DFT results

With PBEsol on rescaled r2SCAN geometries, we obtain for an unsupported nanowire of diameter 0.97 nm with its axis along [2-1-10], made of vanadium disilicide (space group No. 180) (27 atoms/cell, cell formula V9Si18, 300 K, I ∥ wire axis) (remark: not checked against measurements; partly reconstructed from the ideal cut) a ballistic Landauer conductance at μ − EF = -0.2 eV of 4.40 G₀, a ballistic Landauer conductance at μ − EF = -0.1 eV of 4.84 G₀, a ballistic Landauer conductance at μ − EF = +0.1 eV of 3.57 G₀ and a ballistic Landauer conductance at μ − EF = +0.2 eV of 2.93 G₀. Calculations on Al on Ge's site next to S on Ge's site in diamond-cubic Ge (space group Fd-3m) (net spin 1 μB at charge 0 and 0 μB at charge -1) with hybrid DFT (HSE06) (remark: it has rearranged away from the named sites; one vibration describes it poorly; such values missed their lab check) yield an effective harmonic phonon energy of the q = 0 potential energy curve in the 0/-1 configuration coordinate diagram of 12 meV, a mean number of phonons emitted (Huang–Rhys factor) on relaxing in charge state -1 from the charge 0 geometry of 19 and an effective harmonic phonon energy of the q = -1 potential energy curve in the 0/-1 configuration coordinate diagram of 13 meV. Calculations on a Si vacancy with added 2 H near the interface of nitrided SiO2 on 4H-SiC(11-20) (2.2 Å into the 4H-SiC from interface 1) with hybrid DFT (HSE06) (remark: one site in one model; a nearby site is lower; a lower state of another sort isn't counted; not checked against measurements) yield a binding energy (positive if bound) relative to 2 separate atoms of interstitial H 6.8 Å into the 4H-SiC (Fermi level at the CBM of 4H-SiC) of 6.08 eV. With r2SCAN+rVV10, we obtain for Nb 3-atom cluster supported on TiN(111) with a complete O layer occupying the next layer of N sites (lowest-energy flat-lying configuration) (remark: an idealized termination) a d_min(Nb-Nb) in the cluster of 2.69 Å, a shortest distance to a surface O atom of 2.04 Å, a net Bader charge of the cluster of 2.99 e, a cluster net spin magnetic moment from Hirshfeld analysis of 0.0 μ_B and an E_adh (vs. isolated cluster at its as-adsorbed geometry, positive if bound) of 8.57 eV. With HSE06 at r2SCAN's lattice, we obtain for a nitrogen–zinc defect pair (NO–ZnSn) in tetragonal rutile tin dioxide (charge +2, C1 symmetry, local vibrational mode: the highest of 2 found about its light atoms) (remark: its lab check passed, but had no case like this) a harmonic vibrational frequency of 1119 1/cm. With r2SCAN on HSE06 geometries, we obtain for chromium on the hafnium site (CrHf) in HZO (space group No. 7) (polar orthorhombic phase, Hf and Zr in alternate (001) planes, charge -2, spin 2, about C1 symmetry, nucleus: Hf with 7 O at 2.04 to 2.29 Å, 3.69 Å from the atom with the most spin) (remark: hardly checked against measurements for such a metal; the isotropic part lacks core polarization) a ¹⁷⁷Hf Fermi contact hyperfine interaction of 0.75 MHz and a dipolar ¹⁷⁷Hf hyperfine coupling constant T (A∥ = a_iso + 2T) of 0.07 MHz. With DFT (r2SCAN), we obtain for dissolved Si in Al (space group Fm-3m) (remark: this method missed its lab check on differences between solutes) an equilibrium vacancy-mechanism diffusion activation energy Q, measured from its lowest-energy site of 1.35 eV. With rev-vdW-DF2, we obtain for IrCl3 adsorbed on Ir(111) precovered with 7.8 Cl per nm² (1.03 nm² cell) (remark: the layer rearranges into a higher form than its reference, and a lower one may exist; an adsorbed state may be short-lived; the search may have missed a lower arrangement of the layer) a net charge of the adsorbed species by Bader analysis of -0.30 e, a ΔWF on adsorption of 0.19 eV and a highest harmonic wavenumber of the adsorbate of 347 1/cm. Calculations on the recoil ejection of SiHCl2 from the surface of hydrogen-terminated silicon (110) surface (one H per topmost atom) after uptake of 1.6 HCl per square nanometer (recoil group: whole SiHCl2, direction: outward normal, surface attachment: 1 Si-Si bond, depth of group's Si below highest atom: 1.09 Å, cell: 1.25 nm², temperature: 0 K) with r2SCAN molecular dynamics (remark: this method missed its lab check on differences between elements' cohesive energies; the threshold for a recoil of one of its atoms alone could be quite different) yield a threshold recoil energy Eth of 4.02 eV and a threshold recoil energy as a multiple of the removal energy without relaxation of 1.44. Calculations on AlN in the flat-layer P6_3/mmc-type hexagonal structure (planarity imposed), with Be on 8.33% and Sn on 8.33% of cation sites (zero external stress, random alloy modelled by one Al40Be4Sn4N48 SQS) with r2SCAN+rVV10 yield an effective coordination number (ECN) of N of 4.3 and a mean bond length at N sites of 1.937 Å. Calculations on the reaction N-SiH3* + N2H4 → N-SiH2(NHNH2)* + H2 (co-reactant's ligand exchange; following N-H* + SiH3(NiPr2) → N-SiH3* + HNiPr2; the grafted Si is bonded to one NH of the surface) on β-Si3N4(0001) with 6.0 NH2 and 6.0 NH per nm² (1.50 nm² cell) with RPBE//r2SCAN+rVV10 (remark: not checked against measurements) yield a reactant adsorption energy (negative if bound) of -0.04 eV, an energy of reaction ΔEr (reactants and products both separated) of -0.05 eV, a reaction energy from separated reactants to separated products at the most favorable site found of -0.17 eV, an E(adsorbed products before desorption) − E(separated reactants) of -0.03 eV and a desorption energy of the gaseous byproduct of -0.02 eV. With DFT (r2SCAN), we obtain for an O atom (neighbours Ga at 1.86 Å (which has 4 O), In at 2.11 Å (3 O), In at 2.22 Å (5 O); 4.03 Å from the defect) at an O vacancy holding one H (charge 0; as H on metal; the missing O was bonded to 2 In and 1 Ga; nearest metals In at 2.0 Å, In at 2.1 Å, Ga at 2.2 Å, Ga at 3.4 Å and In at 3.5 Å) in amorphous InGaZnO4 quenched at 270 K/ps (remark: not checked against measurements; a learned potential made the glass; the structure isn't a minimum in HSE06; this form is never the stable one in HSE06) an isotropic component of the ¹⁷O hyperfine tensor of -31.7 MHz, a principal value of A(¹⁷O) with the smallest magnitude of -22.5 MHz, a principal ¹⁷O hyperfine coupling constant of intermediate magnitude of -22.7 MHz and a ¹⁷O HFC tensor principal value of greatest magnitude of -49.9 MHz. Calculations on Ni on In's site in zinc-blende InAs (space group F-43m) (neutral, 3 unpaired electrons, 1e20 defects/cm³) with r2SCAN + T-matrix and Boltzmann transport (remark: this method missed its lab check; leaves out scattering by the defect's spin or reorientation; the change in the bonds probably reaches beyond the atoms calculated; the host's gap nearly or wholly closes in this functional) yield a mean inverse phonon lifetime at 0.5 THz from defect-induced force-constant changes alone of 0.091 ns⁻¹, a mean inverse phonon lifetime at 1 THz from defect-induced force-constant changes alone of 2.1 ns⁻¹, a mean inverse phonon lifetime at 1.5 THz from defect-induced force-constant changes alone of 23 ns⁻¹ and a mean inverse phonon lifetime at 2 THz from defect-induced force-constant changes alone of 39 ns⁻¹. Calculations on the band of the Rh-C stretch of C bonded to Ni, O and Rh (mixed with the skeletal bend at Ni bonded to three C and three Rh; one mode per cell) at the reacting site after the step Ni(CO)4 → Ni(CO)3* + CO* on bare Rh(111) (1.0 nm² cell) with DFT (PBEsol) (remark: the product may have lower forms) yield an average length of the bonds undergoing the stretching vibration of 1.928 Å. Calculations on the reaction SiH3* → SiH2* + H* (further dissociation; following SiH3(NiPr2) → SiH3* + NiPr2*; the grafted Si is bonded to one O of the surface) on adsorbate-free anatase TiO2(101) (1.16 nm² surface cell) with rev-vdW-DF2//r2SCAN+rVV10 (remark: not checked against measurements) yield a reaction energy, E(products) − E(reactants) of 0.93 eV and a reaction energy to the product, at the best site found of 0.26 eV. With HSE06 on r2SCAN+rVV10 geometries, we obtain for tetragonal (P42/nmc) HfO2 with Er on 6.25% of the cation sites and compensating vacancies on 1.56% of the O sites (clamped to the polar phase's (111) plane at -2% biaxial strain, in its own lowest orientation, one quasi-random Hf30Er2O63 cell) (remark: not checked against measurements; the tetragonal cell is distorted, and is tetragonal only on average; 4f levels left out) a highest occupied level relative to that of the polar Pca2_1 film, aligned at the anions of -0.08 eV and a lowest unoccupied level relative to that of the polar Pca21 film, aligned at the anions of 1.03 eV. Calculations on bismuth on the gallium site (BiGa) in gallium arsenide (charge +2, atom: As with 3 Ga at 2.48 Å and 1 Bi at 2.70 Å, 2.7 Å from the defect) with r2SCAN ΔSCF (remark: such values missed their lab check; one k-point can split like atoms by about 0.3 eV; less sure, as charge may have moved towards the hole) yield an As 3d binding energy shift with respect to the pristine bulk of 0.87 eV and a final-state term of the As 3d CLS (referenced to the defect-free bulk) of -0.19 eV. Calculations on an In atom (bonded to 6 O; 3.81 Å from the defect) at an O vacancy holding one H (charge +1; as H on metal; the missing O was bonded to 3 In; nearest metals In at 2.1 Å, In at 2.3 Å, In at 2.5 Å, Zn at 3.4 Å and In at 3.5 Å) in amorphous In-Ga-Zn oxide (In:Ga:Zn = 5:1:6) with HSE06 on r2SCAN geometries (remark: such values missed their lab check, which had only other elements; a learned potential made the glass) yield a ¹¹⁵In C_Q of 228 MHz. With r2SCAN+rVV10//rev-vdW-DF2, we obtain for the sublimation In2(C12H27O4Si)2(Me)4(s) → In2(C12H27O4Si)2(Me)4(g) (C12H27O4Si has SMILES CC(C)(C)O[Si]([O-])(OC(C)(C)C)OC(C)(C)C) (molecular crystal, space group Pnn2, 2 formula units per primitive cell, hypothetical packing copied from the Al analogue) (remark: the same calculation in rev-vdW-DF2 missed its lab check on differences between like compounds; the real compound may be bridged, and far less volatile) a sublimation energy excluding zero-point and thermal contributions of 163.4 kJ mol⁻¹ and an enthalpy of sublimation at 298 K, estimated as the static sublimation energy minus 2RT of 158.4 kJ mol⁻¹. With r2SCAN+rVV10//rev-vdW-DF2, we obtain for AlH(CH3)2 adsorbed on I-precovered (6.4 nm⁻²) Al-terminated Al3Ti(110) (surface cell area 1.4 nm²) (remark: the same calculation in rev-vdW-DF2 missed its lab check on clean surfaces; the surface itself rearranges; the layer rearranges into a lower form than its reference; an adsorbed state may be short-lived; the layer has a lower arrangement that the search missed; it binds differently on the clean surface) an adsorption energy relative to that on the clean surface (positive = destabilized) of 0.65 eV. Calculations on Cd-doped 3C-SiC (F-43m) with 3.12% of the C sites substituted (1.5×10²¹ cm⁻³) (periodic neutral impurities, r2SCAN lattice of the undoped host, spin-orbit coupling neglected) with TASK on r2SCAN geometries (remark: not checked against measurements; its carriers are neither clearly free nor bound) yield a calculated mean energy of the majority-spin Cd p level in the gap above the valence band edge of 1.96 eV, a calculated lower band edge of the majority-spin Cd p defect band within the gap, above EV of 1.56 eV, a calculated E_top of the majority-spin Cd p gap level − E_VBM of 2.31 eV, an electron filling of the majority-spin cadmium p level in the bandgap of 100 % and a Cd projection of the majority-spin Cd p-like in-gap band of 29 %. With HSE06 on r2SCAN geometries, we obtain for an O atom (bonded to 3 Ga at 1.80 to 1.89 Å) in amorphous In-Ga mixed oxide with a molar In-to-Ga ratio of 1:5 (quenched structure 8, no defects) (remark: such values missed their lab check; a learned potential made the glass) a ¹⁷O QCC (C_Q) of 4.91 MHz. Calculations on the reaction Zr* + 4 F* + 2 Ga(NMe2)3(g) → Zr vacancy + ZrF2(NMe2)2(g) + 2 GaF(NMe2)2(g) at a top Zr atom (originally bonded to 6 F) on β-ZrF4(-111) surface (1.80 nm² surface cell) with HSE06-D3(BJ)//r2SCAN+rVV10 (remark: r2SCAN+rVV10 missed its lab check on which materials etch) yield a ΔE_rxn per atom removed (overall reaction) of 3.24 eV. With PBEsol ΔSCF on r2SCAN+rVV10 geometries, we obtain for a C atom (in C8H21N2Si; bonded to 3 H and C; one of 5 alike) of reacted SiH2(NHtBu)2 (split into C8H21N2Si (on Cu and O) and OH (with O from the slab, with no bond to the surface)) on bare Cu2O(111) (coverage 0.81 per nm²) (remark: its lab check passed, but had no case like this; another termination may be more stable; the surface is metastable, as it has a lower form; includes a rearrangement of the slab; other products may be lower) a C 1s core ionization energy (relative to the vacuum level of the surface with no adsorbate, calibrated using one experimental peak) of 289.69 eV.